DFT results

compound	system	functional	principal ¹³C hyperfine value (smallest in size) [MHz]	principal ¹³C hyperfine value (middle in size) [MHz]	principal ¹³C hyperfine value (largest in size) [MHz]	core-polarization part of the isotropic ¹³C hyperfine coupling [MHz]
beta-carborundum	C vacancy (V_C), 3C polytype, charge +1, spin 1/2, about Cs symmetry, nucleus: C with 4 Si at 1.86 to 1.90 Å, 3.57 Å from the atom with the most spin, mean of 4 alike	DFT-HSE06	13.0	13.2	21.8	-2.57